{"compound": "ZrTi5N6", "space_group": "C2/m", "method": "r2SCAN meta-GGA", "unscreened intraband plasma energy [eV]": 6.76, "lowest of the three principal unscreened plasma energies [eV]": 6.34, "lowest plasmon energy ħω_pl [eV]": 2.74, "width of the transparent window on the high-energy side of the plasmon [eV]": 0.00, "−ε′/ε″ (633 nm)": 3.7, "solar absorptance of an opaque sample [%]": 23}
{"compound": "Ga2RhTi2", "space_group": "P4/mbm, no. 127", "method": "r2SCAN meta-GGA", "unscreened intraband plasma energy [eV]": 2.85, "lowest of the three principal unscreened plasma energies [eV]": 2.29, "lowest plasmon energy ħω_pl [eV]": 17.15, "solar absorptance of an opaque sample [%]": 44, "daylight transmittance of a 10 nm film [%]": 19, "hyperbolic window width [eV]": 0.00}
{"compound": "CoGeY2", "space_group": "Amm2, no. 38", "method": "r2SCAN meta-GGA", "unscreened intraband plasma energy [eV]": 2.37, "lowest of the three principal unscreened plasma energies [eV]": 1.61, "lowest plasmon energy ħω_pl [eV]": 14.35, "solar absorptance of an opaque sample [%]": 49, "daylight transmittance of a 10 nm film [%]": 28, "hyperbolic window width [eV]": 0.00}
{"compound": "Ag6Al2Mg", "space_group": "P4_2/mnm, no. 136", "method": "r2SCAN meta-GGA", "unscreened intraband plasma energy [eV]": 7.02, "lowest of the three principal unscreened plasma energies [eV]": 6.81, "lowest plasmon energy ħω_pl [eV]": 9.04, "−ε′/ε″ (633 nm)": 0.68, "solar absorptance of an opaque sample [%]": 23, "daylight transmittance of a 10 nm film [%]": 24}
{"compound": "Ag4CaIn2", "space_group": "R-3m, no. 166", "method": "r2SCAN meta-GGA", "unscreened intraband plasma energy [eV]": 5.71, "lowest of the three principal unscreened plasma energies [eV]": 4.80, "lowest plasmon energy ħω_pl [eV]": 7.74, "−ε′/ε″ (633 nm)": 1.9, "solar absorptance of an opaque sample [%]": 24, "daylight transmittance of a 10 nm film [%]": 43}
{"compound": "Ba3Pd4Al2", "space_group": "C2/m", "method": "r2SCAN meta-GGA", "unscreened intraband plasma energy [eV]": 3.15, "lowest of the three principal unscreened plasma energies [eV]": 2.04, "lowest plasmon energy ħω_pl [eV]": 7.06, "−ε′/ε″ (633 nm)": 0.50, "solar absorptance of an opaque sample [%]": 42, "daylight transmittance of a 10 nm film [%]": 43}
{"compound": "Ga3Pt2Y", "space_group": "P6/mmm, no. 191", "method": "r2SCAN meta-GGA", "unscreened intraband plasma energy [eV]": 5.66, "lowest of the three principal unscreened plasma energies [eV]": 5.51, "lowest plasmon energy ħω_pl [eV]": 15.27, "−ε′/ε″ (633 nm)": 0.19, "solar absorptance of an opaque sample [%]": 39, "daylight transmittance of a 10 nm film [%]": 37}
{"compound": "PtSr2Zn", "space_group": "Amm2, no. 38", "method": "r2SCAN meta-GGA", "unscreened intraband plasma energy [eV]": 3.77, "lowest of the three principal unscreened plasma energies [eV]": 2.99, "lowest plasmon energy ħω_pl [eV]": 6.76, "−ε′/ε″ (633 nm)": 0.22, "solar absorptance of an opaque sample [%]": 44, "daylight transmittance of a 10 nm film [%]": 40}